According to HSE06, oxygen vacancy with incorporated hydrogen near the interface between amorphous HfO$_2$ and the amorphous InGa$_3$Zn$_2$O$_8$ beneath it (0.1 Å from interface 2 on the amorphous HfO$_2$ side) (remark: one site in one model; the defect moves or rebonds away from this site; a lower structure may be missing; the passivant doesn't stay bonded at the defect; a nearby site is lower; a lower state of another sort isn't counted; not checked against measurements) has a binding energy relative to interstitial H 3.8 Å into amorphous HfO$_2$, bound positive, Fermi level at the amorphous InGa$_3$Zn$_2$O$_8$ valence band edge of -0.87 eV, a H binding energy relative to interstitial H 3.8 Å into a-HfO$_2$, positive if bound, E$_F$ at midgap of a-InGa$_3$Zn$_2$O$_8$ of -0.87 eV and a binding energy versus interstitial H 3.8 Å into amorphous HfO$_2$, positive if bound, n-type limit with E$_F$ at the a-InGa$_3$Zn$_2$O$_8$ CBM of -0.87 eV.